Computed values

| Formula | Space group | Case | Method | Remark | Result |
|---|---|---|---|---|---|
| reaction Ru(C6H6)(tmm)(g) + 2 (CH3)3CNH2(g) → Ru(s) + 8 C2H4(g) + 2 HCN(g) | - | tmm: trimethylenemethane | CCSD(T) with measured sublimation enthalpies | - | reaction enthalpy at 298 K 6.60 eV |
| non-crystalline HfO₂ with 6.7 surface OH groups per square nanometer | - | reaction MoO2Br2 → MoO2Br* + Br*, lateral cell area: 1.19 nm² | r²SCAN+rVV10 | not checked against measurements; one patch of a glass that a learned potential made; other bonds change too | reaction energy (from the separated reactants to the adsorbed products) -1.83 eV |
| Sc7Cl12 | R-3 | - | RPBE//rev-vdW-DF2 | has imaginary modes; open d shells are described poorly without a U; only collinear orders in a small cell were searched | net magnetic moment per formula unit 4.96 μB; largest atomic moment 0.75 μB |
| reaction of adsorbed cyclo[CCCH₂CHCCHCHCH₂] with adsorbed O to adsorbed cyclo[CCCH₂CHCCCHCH₂] and OH on Rh(211) | - | - | harmonic transition-state theory on rev-vdW-DF2 | this method missed its lab check on barriers | log10 of the forward rate constant in s⁻¹ (200 °C, per site at unit coverages) 0.8; log10 of the forward rate constant in s⁻¹ (300 °C, per site at unit coverages) 3.0; log10 of the forward rate constant in s⁻¹ (400 °C, per site at unit coverages) 4.5; log10 of the backward rate constant in s⁻¹ (300 °C, per site at unit coverages) -0.8 |
| Rh on Ta's site in amorphous Ru37Ta37N26 | - | mean over sites | DFT-r2SCAN | not checked against measurements; a learned potential made the glass; only 2 sites gave a value | substitution energy (against bulk Rh and bulk Ta) 1.70 eV |
| rutile TiO₂ supercell (8 formula units) with 4 Sn substituting for Ti | - | single SQS, zero stress, space group Cm | DFT-PBEsol | not checked against measurements | lowest zone-center optical phonon (24-atom cell, no LO-TO splitting) 91 cm-1; highest zone-center optical phonon (24-atom cell, no LO-TO splitting) 764 cm-1 |
| isolated neutral In–Ba atom pair | - | minimum-energy electronic state among those found | scalar-relativistic r²SCAN | - | highest occupied orbital energy (0.35 Å apart) -2.75 eV; highest occupied orbital energy (0.4 Å apart) -3.37 eV; highest occupied orbital energy (0.45 Å apart) -5.93 eV; highest occupied orbital energy (0.5 Å apart) -6.37 eV; highest occupied orbital energy (0.6 Å apart) -5.05 eV; highest occupied orbital energy (0.7 Å apart) -3.81 eV |
| reaction [NbOF₃(OH)(H₂O)]⁻(aq) ⇌ [NbOF₃(OH)₂]²⁻(aq) + H⁺(aq) | - | - | LC-ωPBE-D3(BJ)/SMD//B3LYP-D4 with no outer waters and a literature proton hydration energy | the same calculation in ωB97M-V/SMD missed its lab check; the method's mean absolute error on like measurements is 4.1 log units | pKa at 25 °C 13.3 |
| gas-phase dissociation W(OMe)2 → W(OMe) + OCH3 | - | - | PBE0-D3(BJ)//ωB97X-D3(BJ) | not checked against measurements; a ground state's spin is unsure | bond dissociation energy at 0 K 5.05 eV |
| β-Si₃N₄(0001) with 6.0 surface NH₂ and 6.0 surface NH species per square nanometre | - | reaction N-H* + N-Hf(NEtMe)3* → (N)2Hf(NEtMe)2* + HNEtMe (later ligand exchange; following N-H* + Hf(NEtMe)4 → N-Hf(NEtMe)3* + HNEtMe; the grafted Hf is bonded to one NH and one NH2 of the surface), 1.50 nm² slab cell | HSE06-D3(BJ)//r²SCAN+rVV10 | r2SCAN+rVV10 missed its lab check on barriers | activation barrier 0.62 eV; reverse barrier (from the adsorbed products) 0.65 eV |
| gas-phase reaction GaCl2(OSiMe3) → GaCl2 + OSiMe3 | - | - | r²SCAN-D4//PBE0-D3(BJ) | not checked against measurements | bond dissociation enthalpy at 298 K 407.8 kJ/mol |
| isolated neutral Sn–Pt atom pair | - | lowest state found, referenced to the free atoms | scalar-relativistic MP2 | not checked against measurements; lacks spin-orbit coupling, which matters here | interaction energy (1.1 Å apart) 201.3 eV; interaction energy (1.2 Å apart) 129.6 eV; interaction energy (1.3 Å apart) 83.13 eV; interaction energy (1.4 Å apart) 51.87 eV; interaction energy (1.5 Å apart) 30.93 eV; interaction energy (1.6 Å apart) 17.30 eV |
| wurtzite AlN | - | Zr–vacancy complex (Zr_Al–V_Al), in the lowest-energy configuration along its migration path | DFT-HSE06 | a rival form or path lies close; not checked against measurements | relaxation volume (charge -2, Fermi level at the valence band top) 10.7 Å³; relaxation volume (charge -2, Fermi level at the conduction band bottom) -3.3 Å³ |
| In-Ga-Zn oxide (amorphous, 5:1:3 metal atomic ratio) | - | O atom (bonded to 4 In; 3.05 Å from the defect) at an O vacancy holding one H (charge +1; as H on metal; the missing O was bonded to 3 In and 1 Zn; nearest metals In at 2.0 Å, In at 2.4 Å, In at 2.5 Å, Zn at 2.9 Å and In at 3.4 Å) | HSE06 on r²SCAN geometries | such values missed their lab check; a learned potential made the glass; the structure isn't a minimum in HSE06 | quadrupole coupling C_Q of ¹⁷O 3.36 MHz |
| Co | P63/mmc | cleavage through a sheet of Cu on Co sites in the (0001) plane, 4.78 Cu per nm² or 1 per 4 primitive cells of the plane, neutral cell, cut between atomic planes 1.98 Å apart | DFT-PBEsol | - | traction (at a rigid opening of 0.25 Å) 27.7 GPa; traction (at a rigid opening of 0.45 Å) 34.2 GPa; traction (at a rigid opening of 0.53 Å) 34.6 GPa; traction (at a rigid opening of 0.65 Å) 33.7 GPa; traction (at a rigid opening of 0.9 Å) 28.9 GPa; traction (at a rigid opening of 1.4 Å) 16.8 GPa |
| amorphous In-Ga-Zn oxide (In:Ga:Zn = 4:2:3) | - | O atom (neighbours Ga at 1.82 Å (which has 4 O), In at 2.06 Å (5 O), In at 2.15 Å (5 O)), defect-free, quenched sample 4 | DFT-r2SCAN | not checked against measurements; a learned potential made the glass | initial-state O 1s binding-energy shift (relative to its element's mean in the defect-free film) -0.02 eV |